DFT results

amorphous In-Ga-Zn-O (In:Ga:Zn = 4:1:1), 12 non-hydroxyl O atoms (those within 4 Å of the defect) at interstitial H (charge +1; as a hydroxyl; nearest metals Zn at 2.4 Å, Zn at 2.5 Å, In at 2.6 Å, Ga at 2.6 Å and Ga at 2.8 Å) by r2SCAN meta-GGA (remark: not checked against measurements; a learned potential made the glass; without the cell's charged background, about 0.2 eV higher per unit of positive charge) → mean initial-state O 1s binding-energy shift (relative to the same atoms without the defect) 0.10 eV
In2O3 in the amorphous phase, 10 O atoms (those within 4 Å of the defect) at an O vacancy (charge +2; the missing O was bonded to 4 In; nearest metals In at 2.5 Å, In at 2.5 Å, In at 2.5 Å, In at 2.7 Å and In at 3.5 Å) by r2SCAN meta-GGA (remark: not checked against measurements; a learned potential made the glass; without the cell's charged background, about 0.2 eV higher per unit of positive charge) → mean initial-state O 1s binding-energy shift (relative to the same atoms without the defect) 0.33 eV
amorphous In-Ga-Zn-O (In:Ga:Zn = 2:1:2), 12 O atoms (those within 4 Å of the defect) at interstitial H (charge -1; as H on metal; nearest metals Zn at 1.7 Å, Ga at 2.0 Å, Zn at 2.0 Å, Ga at 3.1 Å and Zn at 3.2 Å) by r2SCAN meta-GGA (remark: not checked against measurements; a learned potential made the glass; usually not the lowest form at this charge; without the cell's charged background, about 0.2 eV higher per unit of positive charge) → mean initial-state O 1s binding-energy shift (relative to the same atoms without the defect) -0.11 eV
amorphous In-Ga-Zn-O (In:Ga:Zn = 3:1:1), 98 O atoms, no defects, quench #6 by r2SCAN meta-GGA (remark: not checked against measurements; a learned potential made the glass) → mean initial-state O 1s binding-energy shift (of the 16 bonded to 3 In and 1 Zn, relative to the mean of all) 0.00 eV, mean initial-state O 1s binding-energy shift (of the 12 bonded to 4 In, relative to the mean of all) 0.05 eV, mean initial-state O 1s binding-energy shift (of the 6 bonded to 1 In and 2 Ga, relative to the mean of all) 0.06 eV, mean initial-state O 1s binding-energy shift (of the 7 bonded to 1 In, 1 Ga and 1 Zn, relative to the mean of all) -0.13 eV
a-GaZnO (Ga:Zn = 1:2), 11 O atoms (those within 4 Å of the defect) at an O vacancy (charge +2; the missing O was bonded to 1 Ga and 2 Zn; nearest metals Ga at 1.9 Å, Zn at 2.6 Å, Zn at 3.0 Å, Ga at 3.0 Å and Zn at 3.6 Å) by r2SCAN meta-GGA (remark: not checked against measurements; a learned potential made the glass; without the cell's charged background, about 0.2 eV higher per unit of positive charge) → mean initial-state O 1s binding-energy shift (relative to the same atoms without the defect) -0.22 eV
amorphous In-Ga-Zn-O (In:Ga:Zn = 2:1:1), 13 O atoms (those within 4 Å of the defect) at an O vacancy holding one H (charge -1; as H on metal; the missing O was bonded to 1 In, 2 Ga and 1 Zn; nearest metals Ga at 1.6 Å, Ga at 1.6 Å, Zn at 2.1 Å, In at 2.1 Å and In at 3.7 Å) by r2SCAN meta-GGA (remark: not checked against measurements; a learned potential made the glass; it may ionize in a larger cell; metals trap two of the electrons, and in HSE06 such forms are almost never as stable as charge +1; without the cell's charged background, about 0.2 eV higher per unit of positive charge) → mean initial-state O 1s binding-energy shift (relative to the same atoms without the defect) -0.13 eV
amorphous HfO2/amorphous InGaZnO4 heterostructure, model's 2 O atoms bonded to three Hf and one In in the amorphous HfO2 in a stack by PBEsol on HSE06 geometries (remark: atoms' shifts narrowly missed their lab check; one small model of the interface) → mean initial-state O 1s binding-energy shift (relative to the mean line inside the amorphous HfO2) 0.62 eV, lowest initial-state O 1s binding-energy shift (relative to the mean line inside the amorphous HfO2) 0.45 eV, highest initial-state O 1s binding-energy shift (relative to the mean line inside the amorphous HfO2) 0.78 eV
amorphous In-Ga-Zn-O (In:Ga:Zn = 3:1:2), 11 O atoms (those within 4 Å of the defect) at an O vacancy (charge 0; the missing O was bonded to 3 In and 1 Ga; nearest metals In at 1.5 Å, Ga at 1.8 Å, In at 2.3 Å, In at 2.4 Å and Zn at 3.0 Å) by r2SCAN meta-GGA (remark: not checked against measurements; a learned potential made the glass; it may ionize in a larger cell) → mean initial-state O 1s binding-energy shift (relative to the same atoms without the defect) 0.11 eV